DFT results

| crystal | symmetry | case | theory | remark | result |
|---|---|---|---|---|---|
| TaMoN2 | P-3m1 | (10-10) surface, 7.4 Å film | r²SCAN | - | density of states N(E) averaged over approximately E$_{F}$ ± 0.2 eV 0.404 states/eV per atom |
| ZrHfSr$_{2}$O$_{6}$ | #14 | - | MACE-MPA-0 (machine-learned potential) | without LO-TO splitting | highest phonon wavenumber at q = 0 (without LO–TO splitting) 755 cm⁻¹ |
| Ga$_{2}$In$_{3}$P$_{2}$As$_{3}$ | #160 | (11$\bar{2}$0) face, 6.2 Å slab | PBEsol | - | conduction band minimum below the vacuum level 4.71 eV |
| Ge$_{3}$Si$_{3}$N$_{8}$ | #174 | aluminum replacing silicon, site fraction 1/6 | PBE | - | a-axis lattice constant 7.943 Å; lattice parameter c 3.029 Å; ⟨d⟩ from the doped site to its 4 NNs 1.852 Å; volume change per atom 1.810 % |
| Pb | #225 | (0 0 1) face, 7.4 Å slab | PW91 | doubtful | density of states N(E) averaged over approximately E$_{F}$ ± 0.2 eV 0.814 states/eV per atom |
| AlBN2 | - | (11-20) film, about 8 Å thick ({110} on the underlying cubic axes) | r²SCAN | - | theoretical direct band gap 3.030 eV |
| AgLi$_{3}$ | #194 | - | PBEsol | - | a-axis lattice constant 5.707 Å; lattice parameter c 4.634 Å; volumetric mass density 3.270 g cm⁻³; ⟨d$_{NN}$⟩ 2.766 Å; closest atom–atom distance 2.752 Å |
| InScYN$_{3}$ | #44 | neutral antisite scandium on the yttrium sublattice, 30-site supercell, all Δμ = 0 relative to the elemental phases | PET-OMat-S (machine-learned potential) | - | formation energy -0.24 eV |